a free-standing (111) film of 3 cation layers cut from polar orthorhombic (Pca21) Hf0.5Zr0.5O2 (polar axis c, Hf and Zr in alternate planes, 1×2 cell, with 1 × (O²⁻ added on the positive face and O²⁻ taken off on the negative face) per 91 Å² cell) was studied in one-shot HSE06 on r2SCAN+rVV10 orbitals and geometries (remark: not checked against measurements; the k-mesh can miss a band edge), where its electron affinity (EA) based on the bulk conduction band edge, on the face with positive polarisation charge equals 2.29 eV and its E$_{ea}$ relative to the bulk conduction-band edge (negatively polarised face) equals 2.13 eV.
Within one-shot HSE06 on r2SCAN+rVV10 orbitals and geometries, a t-ZrO$_{2}$ (112) slab in vacuum (P42/nmc, 12 cation layers) (clean slab, indexed to a 3.6 × 3.6 × 5.2 Å bulk cell) (remark: not checked against measurements; the k-mesh can miss a band edge) is found to have an E$_{ea}$ relative to the bulk conduction-band edge (mean of both sides) of 2.01 eV.
a slab model of the orthorhombic Pca21 HfO$_{2}$ (110) surface (free-standing, 8 cation layers) (c as the polar axis, 1 O removed from each side per 36 Å² cell, 2 F added for every O removed) was studied in HSE06 on r2SCAN+rVV10 geometries (remark: not checked against measurements; the k-mesh can miss a band edge), where its E$_{ea}$ relative to the bulk conduction-band edge (mean of both sides) equals 3.02 eV.